Computed values

compound  symmetry  system  functional  result
AlNY3  Pm-3m, cubic  +1.6% biaxial strain in the (111) plane, other dimensions held  r2SCAN meta-GGA  average nearest-neighbor distance ⟨d_NN⟩ 2.606 Å; shortest bond length from N to its first coordination sphere 2.410 Å; maximum first-shell bond length around nitrogen 2.410 Å
Lu4N3  I4/mmm, tetragonal  on the lattice of Y4N3  r2SCAN meta-GGA  average nearest-neighbor distance ⟨d_NN⟩ 2.399 Å; mean distance between the Lu site and its first-shell neighbors 2.445 Å
MgNa2SnSSe3  Cm  on the lattice of MgAg2SnSSe3  r2SCAN meta-GGA  average nearest-neighbor distance ⟨d_NN⟩ 2.491 Å; average of the 4 shortest interatomic distances from the Na site 2.670 Å
CrO2V  R-3m, rhombohedral  on the lattice of VMoO2  DFT (PBEsol)  average nearest-neighbor distance ⟨d_NN⟩ 2.011 Å; average of the 2 shortest interatomic distances from the Cr site 2.017 Å
CaAg5Si  P4/mmm  on the lattice of CaPd5Si  r2SCAN meta-GGA  average nearest-neighbor distance ⟨d_NN⟩ 2.573 Å; mean distance between the Ag site and its first-shell neighbors 2.718 Å
RuTeTi  F-43m, cubic  on the lattice of ZrRuTe  r2SCAN meta-GGA  average nearest-neighbor distance ⟨d_NN⟩ 2.725 Å; average of the 4 shortest interatomic distances from the Ti site 2.725 Å
GaIn3P4  Pmm2, orthorhombic  on the lattice of In3GaAs4  r2SCAN meta-GGA  average nearest-neighbor distance ⟨d_NN⟩ 2.547 Å; average of the 4 shortest interatomic distances from the P site 2.599 Å
NbCdGa2  P4/mmm  on the lattice of HfCdGa2  r2SCAN meta-GGA  average nearest-neighbor distance ⟨d_NN⟩ 2.911 Å; average of the 12 shortest interatomic distances from the Nb site 2.940 Å
CsRbMg3SiAs4  P2  +4.5% shear strain between [010] and [100]  r2SCAN meta-GGA  average nearest-neighbor distance ⟨d_NN⟩ 2.743 Å; shortest bond length from Mg to its first coordination sphere 2.597 Å; maximum first-shell bond length around magnesium 3.063 Å
CO3Rb  R-3c, rhombohedral  on the lattice of CsCO3  r2SCAN meta-GGA  average nearest-neighbor distance ⟨d_NN⟩ 1.636 Å; average of the 6 shortest interatomic distances from the Rb site 3.099 Å
Cu2MgS4Si  I-42m, tetragonal  +2.25% biaxial strain in the (001) plane, other dimensions held  r2SCAN meta-GGA  average nearest-neighbor distance ⟨d_NN⟩ 2.250 Å; shortest bond length from Cu to its first coordination sphere 2.337 Å; maximum first-shell bond length around copper 2.337 Å
Ag2LaNi3  Cmmm, orthorhombic  on the lattice of LaNi3Cu2  r2SCAN meta-GGA  average nearest-neighbor distance ⟨d_NN⟩ 2.470 Å; average of the 8 shortest interatomic distances from the Ag site 2.519 Å
kawazulite (Bi2SeTe2)  -  +3% uniaxial strain along [1-100], other dimensions held  r2SCAN+D3(BJ)  average nearest-neighbor distance ⟨d_NN⟩ 3.062 Å; shortest bond length from Te to its first coordination sphere 3.051 Å; maximum first-shell bond length around tellurium 3.069 Å
AgBaIrH6  F-43m  on the lattice of NaBaIrH6  r2SCAN meta-GGA  average nearest-neighbor distance ⟨d_NN⟩ 1.918 Å; average of the 12 shortest interatomic distances from the Ag site 2.767 Å
Ba2H6Mg  P-3m1, trigonal  on the lattice of Sr2MgH6  HSE06 hybrid DFT  average nearest-neighbor distance ⟨d_NN⟩ 2.052 Å; average of the 12 shortest interatomic distances from the Ba site 2.665 Å
Ba2LuO6P  Fm-3m, cubic  +1.6% biaxial strain in the (001) plane, other dimensions held  r2SCAN meta-GGA  average nearest-neighbor distance ⟨d_NN⟩ 2.030 Å; shortest bond length from Ba to its first coordination sphere 2.848 Å; maximum first-shell bond length around barium 2.870 Å